Computed values

- Ca2Pd3AgAs4 (P-4m2): DFT (r2SCAN) unit cell dimension a 4.322 Å, unit-cell parameter c 10.48 Å
- Ni3In (P63/mmc), W substituting for Ni, 1 in 18: DFT-PBEsol unit cell dimension a 5.309 Å, unit-cell parameter c 4.208 Å, average distance from the dopant site to its 12 nearest neighbors 2.630 Å, volumetric strain based on volume per atom 2.251 %
- Hf2 S5 Se3 Sn2 (Pm, #6), Sb-on-S substitution (site 2 of 5), sublattice concentration 1/10: r2SCAN+D3(BJ) unit cell dimension a 6.371 Å, cell parameter along the b axis 3.711 Å, unit-cell parameter c 12.47 Å, average distance from the dopant site to its 3 nearest neighbors 2.936 Å, volumetric strain based on volume per atom 1.895 %
- Ti2Ge (I4/mmm), Sn substituting for Ge, 1 in 10: DFT (r2SCAN) unit cell dimension a 3.699 Å, unit-cell parameter c 14.42 Å, average distance from the dopant site to its 9 nearest neighbors 2.793 Å, volumetric strain based on volume per atom 1.773 %
- SrNi4Cu8 (I4/mmm), Co substituting for Cu (9-fold site), 3.12% Co: DFT (r2SCAN) unit cell dimension a 8.427 Å, unit-cell parameter c 4.723 Å, average distance from the dopant site to its 9 nearest neighbors 2.532 Å, volumetric strain based on volume per atom 0.003 %
- C1 Si11 (P3m1, #156), As-on-Si substitution (site 4 of 11), 9.09% As doping: DFT (r2SCAN) unit cell dimension a 3.736 Å, unit-cell parameter c 18.62 Å, average distance from the dopant site to its 4 nearest neighbors 2.395 Å, volumetric strain based on volume per atom 1.301 %
- Al3 In2 P1 Sb4 (Imm2, #44), Ge-on-Sb substitution (site 2 of 4), sublattice concentration 1/20: DFT (r2SCAN) unit cell dimension a 4.337 Å, cell parameter along the b axis 4.344 Å, unit-cell parameter c 31.06 Å, average distance from the dopant site to its 4 nearest neighbors 2.532 Å, volumetric strain based on volume per atom -0.885 %
- As3 Ga5 Sb2 (Cm, #8), Te-on-Sb substitution, sublattice concentration 1/6: DFT (r2SCAN) unit cell dimension a 7.172 Å, cell parameter along the b axis 20.89 Å, unit-cell parameter c 4.148 Å, average distance from the dopant site to its 4 nearest neighbors 2.731 Å, volumetric strain based on volume per atom 1.515 %
- Be1 Hg1 Te5 Zn3 (Imm2, #44): DFT (r2SCAN) unit cell dimension a 4.305 Å, cell parameter along the b axis 4.305 Å, unit-cell parameter c 30.89 Å, crystallographic density D_x 6.055 g/cm^3, average nearest-neighbour interatomic distance 2.620 Å, separation of the closest pair of atoms 2.522 Å
- Br6 Li1 Na1 Sn2 (R3, #146), Pb-on-Sn substitution (site 1 of 2), sublattice concentration 1/6: DFT (r2SCAN) unit cell dimension a 7.464 Å, unit-cell parameter c 19.82 Å, average distance from the dopant site to its 6 nearest neighbors 3.082 Å, volumetric strain based on volume per atom -1.839 %
- Cu2 La2 O5 (Cm, #8), Cl-on-O substitution (5-fold site), sublattice concentration 1/20: DFT-PBEsol unit cell dimension a 7.719 Å, cell parameter along the b axis 15.93 Å, unit-cell parameter c 5.369 Å, average distance from the impurity site to its closest neighbour 2.297 Å, volumetric strain based on volume per atom 2.982 %
- Cd1 Se3 Zn2 (P3m1, #156), Cu-on-Zn substitution (site 1 of 2), sublattice concentration 1/8: DFT (r2SCAN) unit cell dimension a 4.095 Å, unit-cell parameter c 10.12 Å, average distance from the dopant site to its 4 nearest neighbors 2.433 Å, volumetric strain based on volume per atom -0.993 %
- Al3 Ni1 Pt1 Ru1 (P4mm, #99), Pb-on-Pt substitution, sublattice concentration 1/4: DFT (r2SCAN) unit cell dimension a 3.036 Å, unit-cell parameter c 8.885 Å, average distance from the dopant site to its 14 nearest neighbors 2.905 Å, volumetric strain based on volume per atom 3.991 %
- tetragonal Cs2AgF4: DFT (r2SCAN) unit cell dimension a 4.449 Å, unit-cell parameter c 14.62 Å, crystallographic density D_x 5.163 g/cm^3, average nearest-neighbour interatomic distance 2.429 Å, separation of the closest pair of atoms 2.184 Å; vs experiment: a = 4.581, c = 14.192 Å (K2NiF4 type)
- TaO2F (Imma): DFT (r2SCAN) unit cell dimension a 5.615 Å, cell parameter along the b axis 7.665 Å, unit-cell parameter c 5.638 Å
- Pb2 S1 Se1 (P4/nmm, #129): DFT (r2SCAN) unit cell dimension a 4.297 Å, unit-cell parameter c 12.17 Å
- Mg3Cd3S5Se (Pm), Bi substituting for Mg (site 3 of 3), 1 in 6: DFT (r2SCAN) unit cell dimension a 7.267 Å, cell parameter along the b axis 4.112 Å, unit-cell parameter c 10.22 Å, average distance from the dopant site to its 4 nearest neighbors 2.820 Å, volumetric strain based on volume per atom 3.581 %
- RuN2 (Pnnm), F substituting for N, 1 in 16: DFT (r2SCAN) unit cell dimension a 4.078 Å, cell parameter along the b axis 4.904 Å, unit-cell parameter c 2.760 Å, average distance from the impurity site to its closest neighbour 2.092 Å, volumetric strain based on volume per atom 2.464 %
- D022 NbAl3, Bi-on-Al substitution (site 1 of 2), sublattice concentration 1/27: DFT (r2SCAN) unit cell dimension a 3.864 Å, unit-cell parameter c 8.629 Å, average distance from the dopant site to its 12 nearest neighbors 2.913 Å, volumetric strain based on volume per atom 2.192 %
- thortveitite-type In2Ge2O7, Ag-on-In substitution, sublattice concentration 1/6: DFT (r2SCAN) unit cell dimension a 6.538 Å, cell parameter along the b axis 8.928 Å, unit-cell parameter c 4.957 Å, average distance from the dopant site to its 6 nearest neighbors 2.179 Å, volumetric strain based on volume per atom -0.348 %
- Cu1 Hf3 (P4/mmm, #123), Ni-on-Cu substitution, sublattice concentration 1/8: DFT (r2SCAN) unit cell dimension a 3.148 Å, unit-cell parameter c 7.810 Å, average distance from the dopant site to its 12 nearest neighbors 2.915 Å, volumetric strain based on volume per atom -0.474 %
- M-type LuTaO4 (C2/c, #15), Cd-on-Lu substitution, sublattice concentration 1/4: DFT (r2SCAN) unit cell dimension a 6.976 Å, cell parameter along the b axis 10.87 Å, unit-cell parameter c 5.043 Å, average distance from the dopant site to its 8 nearest neighbors 2.399 Å, volumetric strain based on volume per atom 0.921 %
- As2 Ni1 Sr1 Ta1 (F222, #22): DFT (r2SCAN) unit cell dimension a 5.585 Å, cell parameter along the b axis 5.587 Å, unit-cell parameter c 13.27 Å, crystallographic density D_x 7.654 g/cm^3, average nearest-neighbour interatomic distance 2.666 Å, average distance from Ta to its 8 nearest neighbors 2.649 Å
- tetragonal SrHfO3 (I4/mcm, #140), Re-on-Sr substitution, sublattice concentration 1/6: DFT-PBEsol unit cell dimension a 5.682 Å, unit-cell parameter c 8.252 Å, volumetric strain based on volume per atom -1.351 %
- As2Te3 (P-1), Si substituting for As, 1 in 18: r2SCAN+D3(BJ) unit cell dimension a 4.028 Å, cell parameter along the b axis 4.033 Å, unit-cell parameter c 10.20 Å, average distance from the dopant site to its 6 nearest neighbors 2.810 Å, volumetric strain based on volume per atom -0.440 %
- fluorite-type AuIn2, Lu-on-In substitution, sublattice concentration 1/16: DFT-PBEsol unit cell dimension a 6.546 Å, average distance from the dopant site to its 4 nearest neighbors 2.825 Å, volumetric strain based on volume per atom 0.357 %
- Ge2 Nb3 (P4/mbm, #127): DFT (r2SCAN) unit cell dimension a 6.851 Å, unit-cell parameter c 3.564 Å
- Bi2 O4 Sr1 (C2/m, #12), Ca-on-Sr substitution, sublattice concentration 1/4: r2SCAN+D3(BJ) unit cell dimension a 19.23 Å, cell parameter along the b axis 4.305 Å, unit-cell parameter c 5.997 Å, average distance from the dopant site to its 7 nearest neighbors 2.531 Å, volumetric strain based on volume per atom -1.465 %
- Na2 O2 Sr1 (P-3m1, #164): hybrid DFT (HSE06) unit cell dimension a 3.751 Å, unit-cell parameter c 6.181 Å, crystallographic density D_x 3.651 g/cm^3, average nearest-neighbour interatomic distance 2.382 Å, separation of the closest pair of atoms 2.327 Å
- BaSrCrO4 (P21/m): hybrid DFT (HSE06) unit cell dimension a 5.908 Å, cell parameter along the b axis 5.932 Å, unit-cell parameter c 7.209 Å, crystallographic density D_x 4.730 g/cm^3, average nearest-neighbour interatomic distance 1.990 Å, β angle of the conventional unit cell 108.7 degrees
- thortveitite (Sc2Si2O7) (C2/m), Pd substituting for Sc, 10% Pd: hybrid DFT (HSE06) unit cell dimension a 6.510 Å, cell parameter along the b axis 8.495 Å, unit-cell parameter c 4.687 Å, average distance from the dopant site to its 6 nearest neighbors 2.132 Å, volumetric strain based on volume per atom -0.121 %
- O5 Ta2 (Cmmm, #65), Y-on-Ta substitution, sublattice concentration 1/8: DFT (r2SCAN) unit cell dimension a 3.881 Å, cell parameter along the b axis 13.19 Å, unit-cell parameter c 3.881 Å, average distance from the dopant site to its 6 nearest neighbors 2.227 Å, volumetric strain based on volume per atom 2.596 %